Calculated properties

compound & space group & system & method & result \\
\hline
Cl1 Mg2 P1 & P-6m2 & (11-20)-oriented surface, slab thickness = 9.0 Å & LDA & IP 5.22 eV \\
Br1 Cl1 Li2 & P4/mmm & - & PBE & electron effective mass m* 0.40 m0 \\
VCo2NiSi2 & Pmn21 & (100) surface, 7.3 Å film & rVV10 & work function φ 4.86 eV \\
Ge5 N16 Si7 & P1 & - & PBEsol & lattice parameter a 5.761 Å; cell parameter along the b axis 7.938 Å; c 7.969 Å \\
hafnium tantalum silicide HfTa$_{2}$Si$_{6}$ & C222 & - & r2SCAN & mean atomic volume 14.9 A^3/atom \\
aluminum indium nitride AlInN$_{2}$ & Cm & - & PBE & In–neighbour distance averaged over the 4 closest atoms 2.177 Å; Al–neighbour distance averaged over the 4 closest atoms 1.918 Å \\
indium antimonide-I & - & (110)-oriented surface, slab thickness = 4.6 Å & LDA & mean NN distance 2.752 Å; distance between the top and bottom atomic planes of the slab 2.911 Å; minimum atomic pair distance r$_{min}$ 2.752 Å \\
titanium tin selenide TiSnSe$_{4}$ & - & Sb substituting for Sn (SbSn) in a sheet, x_Sb = 25% & PW91 & density of states within about 0.4 eV of the Fermi energy 0.276 states/eV per atom \\